Computed values

* Ag2CuSbSe4 (space group I-42m): HSE06 hybrid DFT theoretical minimum vertical gap between the valence and conduction bands 0.32 eV, theoretical band gap with SOC 0.23 eV, mass density 5.69 g/cm^3, formation energy ΔEcp relative to the most competing phases 24 meV per atom
* cubic Cu6ZrO8 (space group Fm-3m), temperature: 300: Boltzmann equation in PET-MAD, on a structure that the potential relaxed and DFT didn't isotropic average of the lattice thermal conductivity κl at room temperature from MLP-based BTE calculations 8.38 W/(m K), lattice thermal conductivity along the most conductive direction at room temperature from the Boltzmann transport equation with a machine-learned potential 8.38 W/(m K), smallest principal value of the MLIP-based BTE lattice thermal conductivity tensor at room temperature 8.38 W/(m K), highest-to-lowest directional ratio of lattice thermal conductivity κl at room temperature obtained by solving the BTE with a machine learning potential (MLP) 1.00, mean lattice contribution to the thermal conductivity at room temperature with all elements monoisotopic (Boltzmann equation, machine-learnt potential) 8.48 W/(m K), MLIP-predicted mean relative line width of the phonon modes at room temperature from the Peierls-Boltzmann equation 2.20 %
* rhombohedral CaSn2(OH)6 (space group R-3): r2SCAN meta-GGA total magnetic moment per atom 0.00 μB/atom
* monoclinic bismuth orthoarsenate (BiAsO4) (space group P2_1/m): r2SCAN+rVV10 bulk modulus B 58 GPa
* Ca2Al3Zr14N19 (space group R3m): r2SCAN meta-GGA G 156 GPa, E-modulus 381 GPa
* rhombohedral Mg2ZrSnO6 (space group R3), temperature: 300: r2SCAN meta-GGA phonon thermal conductivity along the c axis at room temperature from r2SCAN Boltzmann transport calculations 9.69 W/(m K)
* tetragonal Sc23VO32 (space group P4/mmm), wavelength: 633, thickness: 10: r2SCAN meta-GGA reflectance contrast between polarisations at 633 nm 3 points, average 400–700 nm optical absorption per particle volume for a small spherical nanoparticle in water 18.5 μm² per μm³, average 700–1350 nm optical absorption per particle volume for a small spherical nanoparticle in water 32.1 μm² per μm³, mean imaginary relative permittivity ε″ due to interband transitions in the 800–2500 nm range 1.2
* rhombohedral CsNdCuTe3 (space group R3m): optB86b-vdW (remark: 4f moments left out) total magnetic moment per atom 0.00 μB/atom